bare monoclinic HfO2(-111), surface Hf atom (bonded to 6 O, and to F of the adsorbate; 1.3 Å below the adsorbate-free surface's top heavy atom; one of 2 alike) beside reacted SiF4 (split into F3Si (on Hf and O) and F (on Hf)), coverage 0.76 per nm² by r2SCAN ΔSCF on r2SCAN+rVV10 geometries (remark: its lab check passed, but had no case like this; its calibration, in a metal, may not carry over; other products may be lower; less sure for a transition metal in a compound) => E_B(Hf 4f7/2) (adsorbate-free surface E_vac = 0, calibrated to one experimental line) 21.67 eV